Crystal  Case  Functional  Remark  Result
Ge–Si bond oxidation in Ge(SiH3)(OH)2-SiH3 (SiGe model cluster) by aqueous HO2⁻  4 extra explicit H2O, [etchant] = 1 M, multistep oxidation pathway  ωB97M-V/SMD//B3LYP-D4  this method missed its lab check; the change with temperature is unreliable; ωB97M-V's barriers for Ge and SiGe are far above those from measured etch rates  Gibbs energy of activation at 80 °C taken as the largest increase from the reactants or any preceding minimum 26.8 kJ mol⁻¹; base-10 logarithm of the per-bond Eyring rate in s⁻¹ at 80 °C and an etchant concentration of 1 mol L⁻¹ 8.9
the aqueous cleavage of the Si-O bond of Si(CH3)3-OSiH3 (a cluster model of a low-k organosilicate) by OH⁻ with N(CH3)4⁺  3 further explicit waters, etchant at 1 mol/L, its parts already together, associative path  ωB97M-V/SMD//B3LYP-D4  this method missed its lab check; the change with temperature is unreliable  Gibbs energy of activation at 80 °C taken as the largest increase from the reactants or any preceding minimum 79.2 kJ mol⁻¹; decadic logarithm of the Eyring–Polanyi rate per bond in s⁻¹ at 80 °C with the pre-formed etchant complex at 1 mol dm⁻³ 1.2
the aqueous cleavage of the Si-N bond of Si(NH2)(OH)2-N(SiH3)2 (a cluster model of silicon nitride) by HF  3 further explicit waters, etchant at 1 mol/L, associative path  ωB97M-V/SMD//B3LYP-D4  this method missed its lab check; the change with temperature is unreliable; probably overstates the barrier, as another protonated group would leave first; a lower path may exist; ωB97M-V's Si-N barriers are far below those from measured etch rates  Gibbs energy of activation at 80 °C taken as the largest increase from the reactants or any preceding minimum 78.2 kJ mol⁻¹; base-10 logarithm of the per-bond Eyring rate in s⁻¹ at 80 °C and an etchant concentration of 1 mol L⁻¹ 1.3
HBr-induced splitting of Ti(OH)3-OTi(OH)3 (TiO2 model cluster) at its Ti–O bond under aqueous conditions  1 M pre-complexed etchant, +3 explicit H2O, new metal-ligand bond forms first  ωB97M-V/SMD//B3LYP-D4  this method missed its lab check; the change with temperature is unreliable; the metal has fewer neighbors than in many solids, so may react far more easily than its film; the metal may hold too few waters; ωB97M-V's barriers on metals are below measured ones; forms with a further bridge, which can be much lower, were left out  Gibbs energy of activation at 80 °C taken as the largest increase from the reactants or any preceding minimum 54.6 kJ mol⁻¹; decadic logarithm of the Eyring–Polanyi rate per bond in s⁻¹ at 80 °C with the pre-formed etchant complex at 1 mol dm⁻³ 4.8
wet-etch reaction in which aqueous F⁻ breaks the Si-Si bond of silicon modeled as a Si(OH)3-SiH3 cluster  6 additional explicit water molecules, 1 M etchant, associative mechanism  ωB97M-V/SMD//B3LYP-D4  this method missed its lab check; the change with temperature is unreliable  Gibbs energy of activation at 80 °C taken as the largest increase from the reactants or any preceding minimum 49.0 kJ mol⁻¹; base-10 logarithm of the per-bond Eyring rate in s⁻¹ at 80 °C and an etchant concentration of 1 mol L⁻¹ 5.6
aqueous cleavage of the Si-Si bond of Si(BH3⁻)(SiH3)(OH)-SiH3 (a cluster model of silicon with boron) by HF2⁻  1 M etchant, +3 explicit H2O, direct reaction, no adduct formed  ωB97M-V/SMD//B3LYP-D4  this method missed its lab check; the change with temperature is unreliable; continuum solvation is poor at so high a charge  Gibbs energy of activation at 80 °C taken as the largest increase from the reactants or any preceding minimum 93.6 kJ mol⁻¹; base-10 logarithm of the per-bond Eyring rate in s⁻¹ at 80 °C and an etchant concentration of 1 mol L⁻¹ -1.0
splitting of the silicon–hydrogen bond of Si(SiH3)F2–H (a cluster mimicking silicon) by the F⁻ anion in water  3 additional explicit water molecules, 1 M etchant, associative mechanism  ωB97M-V/SMD//B3LYP-D4  this method missed its lab check; the change with temperature is unreliable  Gibbs free energy of activation ΔG‡ at 80 °C for the greatest climb from the reactants or any previously reached minimum (whether or not on the path) 94.2 kJ mol⁻¹; base-10 logarithm of the per-bond Eyring rate in s⁻¹ at 80 °C and an etchant concentration of 1 mol L⁻¹ -1.1
HF-induced splitting of Ga(OH)2(H2O)-PH2 (GaP model cluster) at its Ga–P bond under aqueous conditions  1 further explicit water, etchant at 1 mol/L, a path on which the metal first binds the new group  ωB97M-V/SMD//B3LYP-D4  this method missed its lab check; the change with temperature is unreliable; the metal has fewer neighbors than in many solids, so may react far more easily than its film; the metal may hold too few waters; ωB97M-V's barriers on metals are below measured ones  Gibbs energy of activation at 80 °C taken as the largest increase from the reactants or any preceding minimum 70.5 kJ mol⁻¹; base-10 logarithm of the per-bond Eyring rate in s⁻¹ at 80 °C and an etchant concentration of 1 mol L⁻¹ 2.4
aqueous cleavage of the Si-Sb bond of SiH2(OH)-SbH2 (a cluster model of antimony-doped silicon) by HF2⁻  3 additional explicit water molecules, 1 M etchant, associative mechanism  ωB97M-V/SMD//B3LYP-D4  this method missed its lab check; the change with temperature is unreliable; the vibrations don't confirm a saddle  Gibbs energy of activation at 80 °C taken as the largest increase from the reactants or any preceding minimum 57.7 kJ mol⁻¹; base-10 logarithm of the per-bond Eyring rate in s⁻¹ at 80 °C and an etchant concentration of 1 mol L⁻¹ 4.3
breaking of the Ge-Si bond in a cluster model of SiGe, GeH2(OH)-SiH3, on reaction with OH⁻ in the aqueous phase  3 additional explicit water molecules, 1 M etchant, associative mechanism  ωB97M-V/SMD//B3LYP-D4  this method missed its lab check; the change with temperature is unreliable; ωB97M-V's barriers for Ge and SiGe are far above those from measured etch rates  Gibbs energy of activation at 80 °C taken as the largest increase from the reactants or any preceding minimum 96.5 kJ mol⁻¹; base-10 logarithm of the per-bond Eyring rate in s⁻¹ at 80 °C and an etchant concentration of 1 mol L⁻¹ -1.4
Si-O bond scission in Si(OSiH3)2(CH3)-OSiH3 (low-k SiCOH cluster model) by aqueous F⁻ in the presence of NH4⁺  associative mechanism, 3 additional explicit waters, preformed etchant complex at 1 mol/L  ωB97M-V/SMD//B3LYP-D4  this method missed its lab check; the change with temperature is unreliable  Gibbs energy of activation at 80 °C taken as the largest increase from the reactants or any preceding minimum 87.5 kJ mol⁻¹; decadic logarithm of the Eyring–Polanyi rate per bond in s⁻¹ at 80 °C with the pre-formed etchant complex at 1 mol dm⁻³ -0.1
oxidation of the Ge-Sn bond in the GeSn cluster model Ge(OH)3-SnH3 by aqueous peracetic acid  3 extra explicit H2O, [etchant] = 1 M, multistep oxidation pathway  ωB97M-V/SMD//B3LYP-D4  this method missed its lab check; the change with temperature is unreliable; B3LYP-D4 and ωB97M-V disagree, so the saddle may be misplaced  Gibbs energy of activation at 80 °C taken as the largest increase from the reactants or any preceding minimum 108.4 kJ mol⁻¹; base-10 logarithm of the per-bond Eyring rate in s⁻¹ at 80 °C and an etchant concentration of 1 mol L⁻¹ -3.2
the aqueous cleavage of the Si-O bond of Si(CH3)3-OSi(CH3)3 by water  3 further explicit waters, in pure water, direct path with no adduct  ωB97M-V/SMD//B3LYP-D4  this method missed its lab check; the change with temperature is unreliable  Gibbs energy of activation at 80 °C taken as the largest increase from the reactants or any preceding minimum 173.8 kJ mol⁻¹; per-bond log10 TST rate (rate in s⁻¹) in water alone at T = 80 °C -12.8; Gibbs energy of activation at 160 °C taken as the largest increase from the reactants or any preceding minimum 189.9 kJ mol⁻¹; per-bond log10 TST rate (rate in s⁻¹) in water alone at T = 160 °C -9.9
breaking of the W-O bond in a cluster model of WO3, WO2(OH)-OWO2OH, on reaction with H2PO4⁻ in the aqueous phase  3 extra explicit H2O, [etchant] = 1 M, incoming ligand coordinates to the metal first  ωB97M-V/SMD//B3LYP-D4  this method missed its lab check; the change with temperature is unreliable; the metal has fewer neighbors than in many solids, so may react far more easily than its film; the metal may hold too few waters; ωB97M-V's barriers on metals are below measured ones; forms with a further bridge, which can be much lower, were left out  Gibbs energy of activation at 80 °C taken as the largest increase from the reactants or any preceding minimum 42.1 kJ mol⁻¹; base-10 logarithm of the per-bond Eyring rate in s⁻¹ at 80 °C and an etchant concentration of 1 mol L⁻¹ 6.6; Gibbs energy of activation at 160 °C taken as the largest increase from the reactants or any preceding minimum 41.9 kJ mol⁻¹; base-10 logarithm of the per-bond Eyring rate in s⁻¹ at 160 °C and an etchant concentration of 1 mol L⁻¹ 7.9
the aqueous cleavage of the Ga-As bond of Ga(OH)2(H2O)-AsH2 (a cluster model of GaAs) by OH⁻  2 further explicit waters, etchant at 1 mol/L, hydrolysis  ωB97M-V/SMD//B3LYP-D4  this method missed its lab check; the change with temperature is unreliable; the metal has fewer neighbors than in many solids, so may react far more easily than its film; the metal may hold too few waters; ωB97M-V's barriers on metals are below measured ones  Gibbs energy of activation at 80 °C taken as the largest increase from the reactants or any preceding minimum 89.1 kJ mol⁻¹; base-10 logarithm of the per-bond Eyring rate in s⁻¹ at 80 °C and an etchant concentration of 1 mol L⁻¹ -0.3
H3PO4-induced splitting of Sc(OH)2(H2O)-OSc(OH)2(H2O) (Sc2O3 model cluster) at its Sc–O bond under aqueous conditions  3 extra explicit H2O, [etchant] = 1 M, incoming ligand coordinates to the metal first  ωB97M-V/SMD//B3LYP-D4  this method missed its lab check; the change with temperature is unreliable; the metal has fewer neighbors than in many solids, so may react far more easily than its film; the metal may hold too few waters; ωB97M-V's barriers on metals are below measured ones; forms with a further bridge, which can be much lower, were left out  Gibbs energy of activation at 80 °C taken as the largest increase from the reactants or any preceding minimum 58.6 kJ mol⁻¹; base-10 logarithm of the per-bond Eyring rate in s⁻¹ at 80 °C and an etchant concentration of 1 mol L⁻¹ 4.2; Gibbs energy of activation at 160 °C taken as the largest increase from the reactants or any preceding minimum 60.8 kJ mol⁻¹; base-10 logarithm of the per-bond Eyring rate in s⁻¹ at 160 °C and an etchant concentration of 1 mol L⁻¹ 5.6
HF-induced splitting of GeH(SiH3)F-SiH3 (SiGe model cluster) at its Ge–Si bond under aqueous conditions  3 additional explicit water molecules, 1 M etchant, associative mechanism  ωB97M-V/SMD//B3LYP-D4  this method missed its lab check; the change with temperature is unreliable; ωB97M-V's barriers for Ge and SiGe are far above those from measured etch rates  Gibbs energy of activation at 80 °C taken as the largest increase from the reactants or any preceding minimum 163.5 kJ mol⁻¹; base-10 logarithm of the per-bond Eyring rate in s⁻¹ at 80 °C and an etchant concentration of 1 mol L⁻¹ -11.3
aqueous cleavage of the B-O bond of [BF3-OH]⁻ by HF with H3O⁺  reactants plus 3 explicit H2O, preformed etchant complex conc. 1 M, direct non-adduct route  ωB97M-V/SMD//B3LYP-D4  this method missed its lab check; the change with temperature is unreliable  Gibbs energy of activation at 80 °C taken as the largest increase from the reactants or any preceding minimum 81.8 kJ mol⁻¹; decadic logarithm of the Eyring–Polanyi rate per bond in s⁻¹ at 80 °C with the pre-formed etchant complex at 1 mol dm⁻³ 0.8
Ga–O bond cleavage by F⁻ in the gallium silicate cluster model Ga(OH)2(H2O)-OSi(OH)3 in aqueous solution  3 extra explicit H2O, [etchant] = 1 M, incoming ligand coordinates to the metal first  ωB97M-V/SMD//B3LYP-D4  this method missed its lab check; the change with temperature is unreliable; the metal has fewer neighbors than in many solids, so may react far more easily than its film; the metal may hold too few waters; ωB97M-V's barriers on metals are below measured ones; forms with a further bridge, which can be much lower, were left out  Gibbs energy of activation at 80 °C taken as the largest increase from the reactants or any preceding minimum 56.9 kJ mol⁻¹; base-10 logarithm of the per-bond Eyring rate in s⁻¹ at 80 °C and an etchant concentration of 1 mol L⁻¹ 4.4
breaking of the Ge-O bond in a cluster model of GeO2, Ge(OH)F2-OGe(OH)3, on reaction with OH⁻ in the aqueous phase  3 additional explicit water molecules, 1 M etchant, associative mechanism  ωB97M-V/SMD//B3LYP-D4  this method missed its lab check; the change with temperature is unreliable  Gibbs energy of activation at 80 °C taken as the largest increase from the reactants or any preceding minimum 60.9 kJ mol⁻¹; base-10 logarithm of the per-bond Eyring rate in s⁻¹ at 80 °C and an etchant concentration of 1 mol L⁻¹ 3.9
the aqueous cleavage of the Si-O bond of Si(OSiH3)2(CH3)-OSiH3 (a cluster model of a low-k organosilicate) by HF  3 further explicit waters, etchant at 1 mol/L, associative path  ωB97M-V/SMD//B3LYP-D4  this method missed its lab check; the change with temperature is unreliable  Gibbs energy of activation at 80 °C taken as the largest increase from the reactants or any preceding minimum 83.1 kJ mol⁻¹; base-10 logarithm of the per-bond Eyring rate in s⁻¹ at 80 °C and an etchant concentration of 1 mol L⁻¹ 0.6
Si–O scission (cluster: Si(CH3)3-OSiH3, model for: low-k OSG, etchant: H2SO4, solvent: water)  reactants plus 3 explicit H2O, preformed etchant complex conc. 1 M, direct non-adduct route  ωB97M-V/SMD//B3LYP-D4  this method missed its lab check; the change with temperature is unreliable  Gibbs energy of activation at 80 °C taken as the largest increase from the reactants or any preceding minimum 97.2 kJ mol⁻¹; decadic logarithm of the Eyring–Polanyi rate per bond in s⁻¹ at 80 °C with the pre-formed etchant complex at 1 mol dm⁻³ -1.5; Gibbs energy of activation at 160 °C taken as the largest increase from the reactants or any preceding minimum 110.3 kJ mol⁻¹; decadic logarithm of the Eyring–Polanyi rate per bond in s⁻¹ at 160 °C with the pre-formed etchant complex at 1 mol dm⁻³ -0.4
aqueous reaction of the HF2⁻ ion with Zr(OH)3-NHZr(OH)3 (a model cluster for the oxidised surface of zirconium nitride) that breaks the Zr–N bond  3 extra explicit H2O, [etchant] = 1 M, incoming ligand coordinates to the metal first  ωB97M-V/SMD//B3LYP-D4  this method missed its lab check; the change with temperature is unreliable; rough, as its top isn't a saddle; the metal has fewer neighbors than in many solids, so may react far more easily than its film; the metal may hold too few waters; ωB97M-V's barriers on metals are below measured ones; forms with a further bridge, which can be much lower, were left out  Gibbs energy of activation at 80 °C taken as the largest increase from the reactants or any preceding minimum 64.8 kJ mol⁻¹; base-10 logarithm of the per-bond Eyring rate in s⁻¹ at 80 °C and an etchant concentration of 1 mol L⁻¹ 3.3
Ge–Ge bond-breaking reaction of N(CH3)4⁺/OH⁻ with GeH2(GeH3)-GeH3, a cluster model for germanium, in water  reactants plus 3 explicit H2O, preformed etchant complex conc. 1 M, direct non-adduct route  ωB97M-V/SMD//B3LYP-D4  this method missed its lab check; the change with temperature is unreliable; ωB97M-V's barriers for Ge and SiGe are far above those from measured etch rates  Gibbs energy of activation at 80 °C taken as the largest increase from the reactants or any preceding minimum 110.5 kJ mol⁻¹; decadic logarithm of the Eyring–Polanyi rate per bond in s⁻¹ at 80 °C with the pre-formed etchant complex at 1 mol dm⁻³ -3.5